First-principles data

| Crystal | Space group | Case | Functional | Remark | Result |
|---|---|---|---|---|---|
| 4H-SiC | P6₃mc, No. 186 | Hᵢ-C_{Si} complex, 4H polytype, charge 0, spin 1/2, on the hexagonal site of Si, about Cs symmetry, nucleus: Si with 4 C at 1.88 to 1.94 Å, 3.05 Å from the atom with the most spin, mean of 2 alike | DD-PBE0 on HSE06 geometries | the isotropic part lacks core polarization | Fermi-contact hyperfine coupling a for silicon-29 -23.1 MHz; anisotropic ²⁹Si hyperfine constant b (A∥ = a + 2b) -1.63 MHz |
| the reactant complex of the gas-phase reaction Mo(cyclo[CH2CHCHCHCHCHCH])(CO)2 + cyclo[NHSiH2NHSiH2] → MoH(cyclo[CH2CHCHCHCHCHCH])(cyclo[NSiH2NHSiH2])(CO)2 | - | singlet; second reactant: a molecular model of a silazane ring of two Si; surface modeled: silicon nitride | ωB97X-D3(BJ) | - | r_Mo–Si (extra reactant–reactant bond) 2.51 angstrom; Mayer bond order of the additional Mo–Si bond between the two reactants 0.64; r_Mo–H (extra reactant–reactant bond) 1.72 angstrom; Mayer bond order of the additional Mo–H bond between the two reactants 0.54; r_C–Si (extra reactant–reactant bond) 2.61 angstrom; Mayer bond order of the additional C–Si bond between the two reactants 0.13 |
| CH₃CH(CH₃)O adsorbate on Ni(111) | - | - | rev-vdW-DF2 | - | net charge of the adsorbed species by Bader analysis -0.49 e; adsorption-induced work function shift Δφ for a surface area of 0.85 nm² per adsorbate -0.88 eV; top harmonic vibrational frequency of the adsorbed species 3015 cm⁻¹ |
| clean monoclinic HfO₂(001) slab | - | surface Hf atom (bonded to 6 O; 0.9 Å below the adsorbate-free surface's top heavy atom) beside reacted HBr (split into Br (on Hf) and H (on O)), 0.95 nm⁻² coverage | r2SCAN+rVV10 | the surface is metastable, as it has a lower form; other products may be lower | d_min(Hf–O) 2.04 angstrom; maximum bond distance r_max(Hf–O) 2.25 angstrom |
| Si in place of Hf at the 180° domain wall on (010) in polar orthorhombic (Pca21) Hf0.5Zr0.5O2 | - | with the tetragonal pattern kept and the polar layers in register, cations ordered in planes that alternate along c, at -2% biaxial strain across the polar axis, charge 0, defect at (0, 0, 0) of the non-polar parent's cell, one defect per 53 Å² of wall | LDA on r2SCAN+rVV10 geometries | not checked against measurements | absolute energy difference between the two domains 0.006 eV |
| V_O defect in amorphous InGaZnO₄ with a low density of 5.53 g/cm³ | - | 168-atom supercell, sample 6 | HISS | a learned potential made the glass; not checked against measurements; corrected for the glass's own relaxation | thermodynamic (+2/0) level measured downwards from the conduction band minimum, with the site optimized separately for each charge state 0.37 eV |
| 1H-NbS₂ monolayer, free-standing, with one top-side S point vacancy and one Mn atom | - | - | rev-vdW-DF2 | the same calculation in r2SCAN+rVV10 missed its lab check | binding energy at the global-minimum site with respect to the free atom, positive if bound 3.54 eV; transition-state energy for penetration relative to the free atom -1.45 eV; energy at the most stable site relative to bulk Mn 0.39 eV; ΔE_TS for passing through the sheet (ref. bulk Mn) 2.49 eV; ΔE at the most stable site, relative to an adatom on the defect-free sheet 0.47 eV; transition-state energy of through-layer migration, adatom on the pristine layer as reference 2.56 eV |
| Co(PF₃)₂* → Co(PF₃)* + PF₃* on Al/Co-terminated CoAl(110) | - | - | rev-vdW-DF2 | this method puts whole depositions too far uphill | ΔE_r (each adsorbed species calculated separately) -0.40 eV |
| Al₃Sc intermetallic | Pm-3m, No. 221 | Fe_{Al}, element-rich limits at μ_i = μ_i(pure element) or where a vacancy formation energy reaches zero, other compounds neglected | optB86b-vdW on r2SCAN geometries | not checked against measurements | solution energy of Fe under Al-rich conditions, relative to bulk Fe 0.43 eV; solution energy of Fe under Sc-rich conditions, relative to bulk Fe -0.21 eV |
| ReBe₂ intermetallic | P6₃/mmc, No. 194 | r2SCAN lattice parameters and atomic positions | HSE06 + Boltzmann transport with a constant relaxation time | the same calculation in r2SCAN missed its lab check on Hall coefficients for a constant mean free path | low-field ordinary Hall constant at 295 K for a field applied along the a direction (positive if hole-like) 0.172 ×10⁻¹⁰ m³/C; ordinary weak-field Hall coefficient at 295 K with the field along the c axis (negative for electron-like carriers) -2.15 ×10⁻¹⁰ m³/C; 295 K ordinary Hall coeff. (low field, avg. over directions, − for electrons, + for holes) -0.601 ×10⁻¹⁰ m³/C |
| surface reaction Al(CH₃)₃I_ads → Al(CH₃)₃_ads + I_ads on single-crystal Mo(110) | - | - | RPBE//rev-vdW-DF2 | an adsorbate has partly split; a pose with a barely broken bond is lower; further bonds break past the saddle | forward barrier E_a,fwd, referenced to the adsorbed reactant 0.10 eV |
| hydroxylated α-Al₂O₃(0001) (15.3 bridging OH/nm²) | - | band of the rock of CH3 bonded to N (mixed with the antisymmetric deformation of CH3 bonded to N; the highest in wavenumber of 3 such; one mode per cell) at the reacting site after the step O-H* + SiMe2(NMe2)2 → O-SiMe2(NMe2)* + HNMe2, supercell cross-section 1.4 nm² | rev-vdW-DF2 | not checked against measurements; the product may have lower forms | IR intensity per cell with the field normal to the surface 4.3 km/mol |
| Be-Ge co-doped wurtzite AlN with 8.33% Be and 8.33% Ge on the cation sites | - | stress-free, Al₄₀Be₄Ge₄N₄₈ SQS supercell, one configuration, monodomain | HSE06 | not checked against measurements | stiffness tensor element c11 402 GPa; stiffness tensor element c12 137 GPa; stiffness tensor element c13 107 GPa; stiffness tensor element c33 373 GPa; stiffness tensor element c44 121 GPa |
| wurtzite-structure AlN alloyed with Sc at 50% cation-site occupancy, Sc atoms filling entire columns along c | - | fully relaxed Al₂₄Sc₂₄N₄₈ supercell | HSE06 on r2SCAN+rVV10 geometries | this method missed its lab check | calculated VBM–CBM gap (counting any defect levels) 3.8 eV |
| bare W(110) surface relative to amorphous SiO₂ with 4.1 OH nm⁻² | - | initial uptake of (cyclopentadienyl)tris(dimethylamido)hafnium after the inhibitor acetic acid (100 Pa; a full layer wherever it stays), p_precursor = 10 Pa | transition-state theory on optB88-vdW//r2SCAN+rVV10 (no better than guessing on published processes) | r2SCAN+rVV10 missed its lab check on sticking probabilities; first steps on ideal surfaces, not a film's selectivity; one patch of a glass that a learned potential made; the slab has a lower form; this approach missed its lab check on selectivity; uptake on SiO2 may be too low; uptake on W(110) is rough | log10 of the ratio of the uptake rate on W(110) to that on SiO₂ at 150 °C -47.1 |
| clean Si-Co-Si trilayer-terminated CoSi₂(111) | - | C atom (bonded to H, 2 C and Co; one of 5 alike) of intact adsorbed CoCp(CO)2, 0.91 nm⁻² coverage | r2SCAN ΔSCF on r2SCAN+rVV10 geometries | not checked against measurements; partly dissociated, with a bond stretched by over 18% | core-level C 1s binding-energy shift (relative to C bonded to H, 2 C and Co in gaseous CoCp(CO)2, after adding the adsorbate-free surface's work function) -0.84 eV; initial-state part of the C 1s shift (relative to C bonded to H, 2 C and Co in gaseous CoCp(CO)2, after adding the adsorbate-free surface's work function) 1.34 eV; final-state (screening) part of the C 1s shift (relative to C bonded to H, 2 C and Co in gaseous CoCp(CO)2, after adding the adsorbate-free surface's work function) -2.18 eV |
| a-InGaZnO (In:Ga:Zn = 2:2:1) | - | In atom (bonded to 6 O; to 5 O without the defect; 3.78 Å from the defect) at interstitial H (charge +1; as a hydroxyl; nearest metals Ga at 2.4 Å, In at 2.6 Å, In at 2.7 Å, In at 3.0 Å and Ga at 3.3 Å) | r2SCAN | such values missed their lab check, which had only other elements; a learned potential made the glass; includes a lasting rearrangement of the glass | C_Q (e²qQ/h) of ¹¹⁵In -246 MHz; η (EFG) 0.10 |
| W(110) surface reaction AlH(N(CH₃)₂) → AlH + N(CH₃)₂ (all species adsorbed) | - | - | harmonic transition-state theory on rev-vdW-DF2 | this method missed its lab check on barriers | log10 of the forward rate constant in s⁻¹ at 200 °C 6.9; log10 of the forward rate constant in s⁻¹ at 300 °C 8.1; log10 of the forward rate constant in s⁻¹ at 400 °C 8.9; base-10 logarithm of the per-site reverse rate constant in s⁻¹ at 300 °C and unit coverages 7.1 |
| NH₂- and H-passivated Si(100)-2×1 (one of each per dimer, NH₂ lining one side of the row and H the other) | - | Cl atom (bonded to Si; accepting an H bond from N) of intact adsorbed SiHCl3, 0.85 nm⁻² coverage | r2SCAN ΔSCF on r2SCAN+rVV10 geometries | not checked against measurements | Cl 2p3/2 BE shift (reference: Cl attached to Si in SiHCl₃ vapor) -3.76 eV; Cl 2p3/2 CLS in the initial-state approximation, relative to Cl bonded to Si in isolated SiHCl₃ molecules -2.22 eV; Cl 2p3/2 core-level shift minus its initial-state part, relative to Cl bonded to Si in gas-phase SiHCl₃ -1.54 eV |
| the gas-phase dissociative ionization e⁻ + C2HCl3 → CHClCCl⁺ + Cl + 2 e⁻ | - | parent molecule: trichloroethylene | B2GP-PLYP-D3(BJ)//ωB97X-D3(BJ) | this method's mean absolute error is over its lab check's limit | thermodynamic threshold energy at 0 K 12.38 eV |
| AlCl3 adsorbed on bare tetragonal SrTiO3(001), TiO2-ended | - | coverage 0.83 per nm², intact | rev-vdW-DF2//r2SCAN+rVV10 | not checked against measurements; partly dissociated, with a bond stretched by over 18%; the real surface's reconstruction is left out | binding energy relative to ½ Al₂Cl₆ (negative = more stable than ½ Al₂Cl₆) -2.91 eV |
| anti-aligned PtS₂ bilayer in the AbC AcB registry | - | registry given bottom first, anions in caps, symmetric dual-gate FET doping, electronic T = 300 K, frozen ions, top-minus-bottom vacuum offset with both sides extrapolated to the slab center (halfway between the outermost atoms) | r2SCAN+rVV10 | this method missed its lab check | potential step ΔV at 3×10¹³ cm⁻² hole doping 82.0 mV; potential step ΔV at 1×10¹³ cm⁻² hole doping 90.7 mV; potential step ΔV at 0.3×10¹³ cm⁻² hole doping 94.1 mV; step in electrostatic potential with no mobile charge carriers 95.7 mV; potential step ΔV at 0.3×10¹³ cm⁻² electron doping 90.9 mV; potential step ΔV at 1×10¹³ cm⁻² electron doping 81.1 mV |
| 5-layer stack of BN in Ab Bc Cb Ba Ab stacking | - | stacking notation starts at the bottom, capitals mark anions | LDA | not checked against measurements | lattice constant a (taken from the isolated layer and kept fixed) 2.489 angstrom; ΔV (top vacuum − bottom vacuum) 299.9 mV; P_2D (out of plane, positive upward) 2.655 pC/m |
| surface reaction Ru(cyclo[C(CH₂CH₂)CHCHCHCHCH])(chd)(ads) → Ru(chd)(ads) + cyclo[C(CH₂CH₂)CHCHCHCHCH](ads) on Ru(10-15) | - | chd: 1,3-cyclohexadiene | harmonic transition-state theory on rev-vdW-DF2 | this method missed its lab check on barriers; no saddle, and the path may rise further | base-10 logarithm of the per-site reverse rate constant in s⁻¹ at 300 °C and unit coverages 3.5 |
| a-InGaZnO (In:Ga:Zn = 3:1:1) | - | O atom (neighbours Ga at 1.88 Å (which has 4 O), Zn at 2.04 Å (3 O), In at 2.12 Å (5 O), Zn at 2.15 Å (5 O); 2.56 Å from the defect) at an O vacancy (charge 0; the missing O was bonded to 2 In and 2 Zn; nearest metals In at 1.8 Å, Zn at 2.0 Å, Zn at 2.1 Å, In at 2.4 Å and Zn at 3.2 Å) | r2SCAN | such values missed their lab check; a learned potential made the glass | electric quadrupole coupling constant C_Q of the O-17 nucleus 2.63 MHz; η (EFG) 0.68 |
| non-crystalline SiO₂ with 4.1 surface OH groups per square nanometer | - | reaction [C2H3O2]* + MoOF4 → F* + [C2H3O2]MoOF3 at a full inhibitor layer of acetic acid (bound by AcOH + OH* → C2H3O2* + H2O; 3.4 per nm²), A = 1.45 nm², P = 10 Pa | transition-state theory on HSE06-D3(BJ)//r2SCAN+rVV10 | not checked against measurements; from a constrained structure, not a true saddle; one patch of a glass that a learned potential made; the slab has a lower form; with estimated vibrations | Arrhenius activation energy of the surface reaction starting from the adsorbed state at 400 °C 0.79 eV; log10 of the rate constant from the adsorbed state in s⁻¹ at 400 °C 7.3; log10 of the reverse rate constant in s⁻¹ at 400 °C 6.8; log10 γ (γ = reaction probability per collision) at 400 °C -3.2 |
| TaOF + O⁻ channel of DEA to gaseous TaO₂F | - | - | PBE0-D3(BJ)//ωB97X-D3(BJ) | not checked against measurements | thermodynamic threshold energy at 0 K 5.31 eV |
| ZnO (P63mc) with Ti on 2.78% of the Zn sites (1.2×10²¹ cm⁻³) | - | periodic array of neutral dopants, at the undoped r2SCAN lattice, no spin-orbit coupling | HSE06 on r2SCAN geometries | not checked against measurements | ΔE_V on doping (host-core aligned) -0.023 eV; Bloch character retained by the valence band edge 82 %; Ti contribution to the valence band maximum 0.1 %; valence band edge spin splitting (minority minus majority) 0.014 eV; conduction-band shift ΔE_c relative to the undoped crystal, aligned at the host cores -0.229 eV; spectral weight retained by the conduction band edge 98 % |
| aqueous conversion of [Sn(C6H5N3)(H2O)3]²⁺ (distorted seesaw, singlet, ligand bound by 1 ring N, protonated at ring N) to [Sn(C6H5N3)(H2O)4]²⁺ (square pyramidal, singlet, ligand bound by 1 ring N, protonated at ring N) | - | balanced by liquid water; ligand, in any protonation state: benzotriazole | PBE0-D3(BJ)/SMD//B3LYP-D4 with no outer waters | not checked against measurements | standard Gibbs energy difference (products − reactants) at 25 °C 12.8 kJ/mol |
| Al adatom on the Al-terminated (112) surface of I4/mmm Al₄Ca | - | ideal surface with the energetically preferred termination | RPBE + transition-state theory with r2SCAN vibrations | the same calculation in r2SCAN missed its lab check on pure metals' adatoms | log10 of the single-defect diffusivity in the [-110] direction in cm² s⁻¹ at 300 °C -6.9; base-10 logarithm of the surface mass-transport coefficient δD in cm³ s⁻¹ in the [-110] direction at 100 °C, stoichiometric material -24.1; base-10 logarithm of the surface mass-transport coefficient δD in cm³ s⁻¹ in the [-110] direction at 300 °C, stoichiometric material -19.0; base-10 logarithm of the surface mass-transport coefficient δD in cm³ s⁻¹ in the [-110] direction at 400 °C, stoichiometric material -17.6 |
| a-InGaZnO (In:Ga:Zn = 4:2:3) | - | Ga atom (neighbours O at 1.84, 1.85 and 1.85 Å; nearest metal Zn at 3.01 Å; 1.9 Å from the defect) with the most spin in its sphere at an O vacancy (charge +1; the missing O was bonded to 1 In, 1 Ga and 2 Zn; nearest metals Ga at 1.9 Å, Zn at 2.2 Å, Zn at 2.2 Å, In at 2.9 Å and Ga at 3.2 Å) | LAK on r2SCAN geometries | a learned potential made the glass; this form is never the stable one in HSE06 | s contribution to the local spin moment in the PAW sphere 0.068 electrons; p-orbital spin population in the atom's PAW sphere 0.089 electrons; d-projected spin population within the atomic PAW sphere 0.007 electrons |
| two-Si-backed N dangling-bond trap near the Si₃N₄-on-Si(001) interface | - | 4.1 angstroms inside the Si₃N₄ (amorphous) from interface 2 | HSE06 | one site in one model; shallow levels aren't counted | thermodynamically stable charge state across the entire band gap of Si -1 e |